DFT results

Within MACE-MPA-0 (machine-learned potential), TiCu in P3m1 is found to have a single-crystal elastic constant C11 of 80.76 GPa, a single-crystal elastic constant C12 of 117.0 GPa, a single-crystal elastic constant C13 of 93.01 GPa, a single-crystal elastic constant C33 of 196.7 GPa and a single-crystal elastic constant C44 of 23.17 GPa. Within PET-MAD-S 1.6 (machine-learned potential), MgPbSSe in P3m1, no. 156 is found to have a single-crystal elastic constant C11 of 45.22 GPa, a single-crystal elastic constant C12 of 29.92 GPa, a single-crystal elastic constant C13 of 30.55 GPa, a single-crystal elastic constant C33 of 61.00 GPa and a single-crystal elastic constant C44 of -118.8 GPa. Within DFT (r2SCAN), ScCuO2 in P6_3/mmc, no. 194 (lattice fixed to that of CuGaO2) is found to have a single-crystal elastic constant C11 of 333.9 GPa, a single-crystal elastic constant C12 of 161.3 GPa, a single-crystal elastic constant C13 of 196.7 GPa, a single-crystal elastic constant C33 of 623.0 GPa and a single-crystal elastic constant C44 of -3.29 GPa. Within DFT (PBE), TaGe in F-43m, no. 216 (remark: doubtful: the cell is unstable against strain in DFT) is found to have a single-crystal elastic constant C11 of 96.39 GPa, a single-crystal elastic constant C12 of 84.47 GPa and a single-crystal elastic constant C44 of -12.32 GPa. Within DFT (PBE), PbHgSSe in P3m1, no. 156 is found to have a single-crystal elastic constant C11 of 44.43 GPa, a single-crystal elastic constant C12 of 28.74 GPa, a single-crystal elastic constant C13 of 29.73 GPa, a single-crystal elastic constant C33 of 45.52 GPa and a single-crystal elastic constant C44 of -8.64 GPa. HgPb3Se4 in R-3m, no. 166 was studied in PET-MAD-S 1.6 (machine-learned potential) (remark: doubtful: the cell is unstable against strain in DFT), where its single-crystal elastic constant C11 equals 46.58 GPa, its single-crystal elastic constant C12 equals 66.71 GPa, its single-crystal elastic constant C13 equals 39.96 GPa, its single-crystal elastic constant C33 equals 71.44 GPa and its single-crystal elastic constant C44 equals -13.37 GPa. Within PET-OMAD-S (machine-learned potential), Bi2Ag3Rb3 in P-6m2, no. 187 is found to have a single-crystal elastic constant C11 of -45.28 GPa, a single-crystal elastic constant C12 of 108.4 GPa, a single-crystal elastic constant C13 of 9.95 GPa, a single-crystal elastic constant C33 of 17.09 GPa and a single-crystal elastic constant C44 of -5.01 GPa. TlAuTe2 in I-4m2, no. 119 was studied in PET-MAD-S 1.6 (machine-learned potential), where its single-crystal elastic constant C11 equals 25.64 GPa, its single-crystal elastic constant C12 equals 32.38 GPa, its single-crystal elastic constant C13 equals 31.30 GPa, its single-crystal elastic constant C33 equals 48.77 GPa and its single-crystal elastic constant C44 equals 12.82 GPa. MnCoPd3Fe3 in P-4m2 was studied in SevenNet-l3i5 (machine-learned potential), where its single-crystal elastic constant C11 equals 40.08 GPa, its single-crystal elastic constant C12 equals 117.4 GPa, its single-crystal elastic constant C13 equals 34.77 GPa, its single-crystal elastic constant C33 equals 79.13 GPa and its single-crystal elastic constant C44 equals 20.29 GPa. MgAg4Ge in P-6m2, no. 187 was studied in SevenNet-l3i5 (machine-learned potential), where its single-crystal elastic constant C11 equals 96.13 GPa, its single-crystal elastic constant C12 equals 76.02 GPa, its single-crystal elastic constant C13 equals 51.66 GPa, its single-crystal elastic constant C33 equals 123.7 GPa and its single-crystal elastic constant C44 equals 0.03 GPa. B2 RuTa was studied in r2SCAN+SOC (remark: doubtful: the cell is unstable against strain in DFT), where its single-crystal elastic constant C11 equals 112.6 GPa, its single-crystal elastic constant C12 equals 347.1 GPa and its single-crystal elastic constant C44 equals 90.28 GPa. Within DFT (PBE), tetragonal BaC2 in I4/mmm, no. 139 (remark: doubtful: the cell is unstable against strain in DFT) is found to have a single-crystal elastic constant C11 of 68.28 GPa, a single-crystal elastic constant C12 of 27.66 GPa, a single-crystal elastic constant C13 of 14.40 GPa, a single-crystal elastic constant C33 of 137.7 GPa and a single-crystal elastic constant C44 of -7.62 GPa. Within WC, fcc Nb (remark: doubtful: the cell is unstable against strain in DFT) is found to have a single-crystal elastic constant C11 of -19.76 GPa, a single-crystal elastic constant C12 of 278.1 GPa and a single-crystal elastic constant C44 of -61.10 GPa. InBN2 in R3m, no. 160 was studied in DFT (PBEsol) (remark: doubtful: the cell is unstable against strain in DFT), where its single-crystal elastic constant C11 equals -88.28 GPa, its single-crystal elastic constant C12 equals 449.0 GPa, its single-crystal elastic constant C13 equals 113.4 GPa, its single-crystal elastic constant C33 equals 543.4 GPa and its single-crystal elastic constant C44 equals 55.71 GPa. Within PET-OMat-S (machine-learned potential), NiCu2Sn in P-6m2 is found to have a single-crystal elastic constant C11 of 96.72 GPa, a single-crystal elastic constant C12 of 125.5 GPa, a single-crystal elastic constant C13 of 87.94 GPa, a single-crystal elastic constant C33 of 144.8 GPa and a single-crystal elastic constant C44 of 27.43 GPa. Pd2AuHg in Fm-3m was studied in DFT (PBEsol) (remark: doubtful: the cell is unstable against strain in DFT), where its single-crystal elastic constant C11 equals 150.0 GPa, its single-crystal elastic constant C12 equals 176.8 GPa and its single-crystal elastic constant C44 equals 95.28 GPa. CoMnTl2Cl6 in P-3m1, no. 164 was studied in PET-OMat-S (machine-learned potential), where its single-crystal elastic constant C11 equals 24.00 GPa, its single-crystal elastic constant C12 equals 10.88 GPa, its single-crystal elastic constant C13 equals 3.80 GPa, its single-crystal elastic constant C33 equals 39.17 GPa and its single-crystal elastic constant C44 equals -2.03 GPa. HfZr2TiSe8 in P-42m was studied in MACE-MPA-0 (machine-learned potential), where its single-crystal elastic constant C11 equals 128.8 GPa, its single-crystal elastic constant C12 equals 56.44 GPa, its single-crystal elastic constant C13 equals 57.26 GPa, its single-crystal elastic constant C33 equals 124.2 GPa and its single-crystal elastic constant C44 equals -46.57 GPa. ZrCaO3 in P4mm, no. 99 was studied in AM05 (remark: doubtful: the cell is unstable against strain in DFT), where its single-crystal elastic constant C11 equals 232.4 GPa, its single-crystal elastic constant C12 equals 54.86 GPa, its single-crystal elastic constant C13 equals 89.12 GPa, its single-crystal elastic constant C33 equals 110.9 GPa and its single-crystal elastic constant C44 equals -22.71 GPa. Within DFT (PBEsol), LaTh in Pm-3m, no. 221 (remark: doubtful: the cell is unstable against strain in DFT) is found to have a single-crystal elastic constant C11 of 6.96 GPa, a single-crystal elastic constant C12 of 59.98 GPa and a single-crystal elastic constant C44 of 22.44 GPa. Within PET-OMat-S (machine-learned potential), Ta2Ti4CN in P-3m1, no. 164 is found to have a single-crystal elastic constant C11 of 147.7 GPa, a single-crystal elastic constant C12 of 283.0 GPa, a single-crystal elastic constant C13 of 88.90 GPa, a single-crystal elastic constant C33 of 275.6 GPa and a single-crystal elastic constant C44 of 12.73 GPa. Within MACE-MPA-0 (machine-learned potential), ordered K0.5NaLi0.5O in I4mm, no. 107 (remark: doubtful: the cell is unstable against strain in DFT) is found to have a single-crystal elastic constant C11 of 54.87 GPa, a single-crystal elastic constant C12 of 3.36 GPa, a single-crystal elastic constant C13 of 21.36 GPa, a single-crystal elastic constant C33 of 54.96 GPa and a single-crystal elastic constant C44 of -5.99 GPa. Within DFT (LDA), cubic Ag2O is found to have a single-crystal elastic constant C11 of 104.1 GPa, a single-crystal elastic constant C12 of 103.2 GPa and a single-crystal elastic constant C44 of -4.16 GPa. NaCl-type SnSe was studied in DFT (PBEsol) (remark: doubtful), where its single-crystal elastic constant C11 equals 148.8 GPa, its single-crystal elastic constant C12 equals 10.73 GPa, its ν_VRH equals 0.256 and its polycrystalline longitudinal sound velocity equals 4.014 km s⁻¹. Experimentally, SnSe (α, Pnma) has a Poisson's ratio of 0.22 and a longitudinal speed of sound of 2717 m/s, or 2.717 km/s. Within PET-OMat-S (machine-learned potential), GaLu2P3 in P-6m2, no. 187 (remark: doubtful: the cell is unstable against strain in DFT) is found to have a single-crystal elastic constant C11 of 133.7 GPa, a single-crystal elastic constant C12 of 49.13 GPa, a single-crystal elastic constant C13 of 42.35 GPa, a single-crystal elastic constant C33 of 175.5 GPa and a single-crystal elastic constant C44 of -3208 GPa. LiTaSe3 in R-3c was studied in PET-OMAD-S (machine-learned potential), where its single-crystal elastic constant C11 equals 116.7 GPa, its single-crystal elastic constant C12 equals 53.88 GPa, its single-crystal elastic constant C13 equals 44.64 GPa, its single-crystal elastic constant C33 equals 85.45 GPa and its single-crystal elastic constant C44 equals -35.70 GPa. NbMo2N3 in P-3m1, no. 164 was studied in PET-MAD-S 1.6 (machine-learned potential), where its single-crystal elastic constant C11 equals 332.3 GPa, its single-crystal elastic constant C12 equals 236.0 GPa, its single-crystal elastic constant C13 equals 259.1 GPa, its single-crystal elastic constant C33 equals 291.5 GPa and its single-crystal elastic constant C44 equals 124.8 GPa. Within DFT (PBE), MgLiP in P4/nmm, no. 129 (remark: doubtful: the cell is unstable against strain in DFT) is found to have a single-crystal elastic constant C11 of 91.16 GPa, a single-crystal elastic constant C12 of -0.21 GPa, a single-crystal elastic constant C13 of 21.46 GPa, a single-crystal elastic constant C33 of 86.44 GPa and a single-crystal elastic constant C44 of -23.84 GPa. Within DFT (PBEsol), ZnCa2P2 in I4/mmm, no. 139 is found to have a single-crystal elastic constant C11 of 91.36 GPa, a single-crystal elastic constant C12 of 31.18 GPa, a single-crystal elastic constant C13 of 9.27 GPa, a single-crystal elastic constant C33 of 113.9 GPa and a single-crystal elastic constant C44 of -2.43 GPa. Within LDA+U, ZnK2C2O6 in R-3m, no. 166 (remark: doubtful: the cell is unstable against strain in DFT) is found to have a single-crystal elastic constant C11 of 207.4 GPa, a single-crystal elastic constant C12 of 93.48 GPa, a single-crystal elastic constant C13 of 46.14 GPa, a single-crystal elastic constant C33 of 77.98 GPa and a single-crystal elastic constant C44 of -2.76 GPa. Within MACE-MPA-0 (machine-learned potential), ZrBa2Si2O8 in P4bm, no. 100 is found to have a single-crystal elastic constant C11 of 180.8 GPa, a single-crystal elastic constant C12 of 74.11 GPa, a single-crystal elastic constant C13 of 49.84 GPa, a single-crystal elastic constant C33 of 87.12 GPa and a single-crystal elastic constant C44 of -24.27 GPa. MnCo2 in I4/mcm, no. 140 was studied in PET-OMat-S (machine-learned potential), where its single-crystal elastic constant C11 equals 187.2 GPa, its single-crystal elastic constant C12 equals 192.4 GPa, its single-crystal elastic constant C13 equals 154.6 GPa, its single-crystal elastic constant C33 equals 312.2 GPa and its single-crystal elastic constant C44 equals 66.89 GPa.